## cubic Ta3Mo13 in Pm-3m, #221
r²SCAN+D3(BJ)-ATM results
volume: 16 Å³ per atom

## alpha-quartz GeO2 in P3221
MACE-MPA-0 (machine-learned potential) results
energy of formation: -1.8 eV per atom
observed: formation enthalpy = -551 kJ/mol (hexagonal, 298 K)

## Ti5Si3O in P63/mcm, Zr substituting for Ti (8-fold site), 5% Zr
r2SCAN meta-GGA results
lattice constant a: 7.433 Å
lattice constant c: 5.165 Å
mean distance from the doped site to its 8 nearest neighbours: 2.658 Å
change in volume per atom: 1.529 %

## rhombohedral SrZn2In in R3m, #160
PET-OMat-S (machine-learned potential) results
bulk modulus: 38 GPa

## SnPtS3Te in P3m1, P substituting for S (site 2 of 3), 1 in 12
SevenNet-l3i5 (machine-learned potential) results
remark: doubtful: it includes the strain energy of another functional's geometry
substitution energy: 0.0 eV

## tetragonal TaMo2CrN2 in P4mm, #99, neutral antisite Ta on the Cr sublattice, 24-atom simulation cell
r2SCAN meta-GGA results
density of states within about 0.4 eV of the Fermi level: 0.339 states/eV per atom
spin polarisation near the Fermi level: 15.91 %
net spin moment of the cell: 6.409 μB
largest spin moment on one atom: 2.569 μB

## triclinic ZnAs2F12 in P-1, #2, 2D form, 1 layer thick
HSE06+D3 results
computed smallest direct gap: 6.966 eV

## Heusler FeCo2Ge in Fm-3m, #225, Zn substitutional on Co, 1 in every 16 substituted
rev-vdW-DF2 results
remark: doubtful
spin polarisation near the Fermi level: -65.82 %

## rhombohedral VMo6(10-11) surface in R-3m, #166, 11.2 Å thick layer
r2SCAN meta-GGA results
work function: 3.9 eV

## tetragonal CrPd14Te in P4/mmm, #123, neutral antisite Te on the Pd sublattice (site 3 of 5), 32-atom simulation cell
rMS-RPBEl results
density of states within about 0.4 eV of the Fermi level: 1.070 states/eV per atom
spin polarisation near the Fermi level: 15.93 %
largest spin moment on one atom: 3.332 μB

## tetragonal MoRh3Al2 in P4/mmm, #123, Ni substitutional on Rh (13-fold site), 1 in every 12 substituted
PET-OMat-S (machine-learned potential) results
substitution energy: 0.8 eV

## La2Y4Sn3N2 in I-4m2
SCAN results
computed band gap: 0.0 eV

## monoclinic Cr2Rh3Pt4 in C2/m, #12
DFT (PBEsol) results
remark: not the ground state
bulk modulus: 249 GPa

## Sc3Rh4Zn in R-3m
PET-OMat-S (machine-learned potential) results
energy of formation: -0.9 eV per atom

## C15 TaCr2, Mo substitutional on Ta, 1 in every 8 substituted
LAK results
remark: doubtful: it includes the strain energy of another functional's geometry
substitution energy: 0.9 eV

## monoclinic Mg4Pd2Sn5 in P2/m, #10, neutral native Mg interstitial, 33-atom supercell, elemental reference states
revTPSS results
remark: doubtful: it includes the strain energy of another functional's geometry
defect formation energy: 0.7 eV